Computed values

SnPb₃S₄ [#221] was studied in DFT-PBE, where its highest zone-centre vibration of the computed cell equals 119.6 cm⁻¹. In8Ga4PNSb10 [P3m1] was studied in PET-OMat-S (machine-learned potential), where its highest zone-centre vibration of the computed cell equals 539.8 cm⁻¹. AlSb [F-43m] was studied in PET-OMat-S (machine-learned potential), where its highest zone-centre vibration of the computed cell equals 329.1 cm⁻¹. Within DFT (r2SCAN), a sheet of Bi3SbO4Br4 is found to have a highest zone-centre vibration of the computed cell of 534.7 cm⁻¹.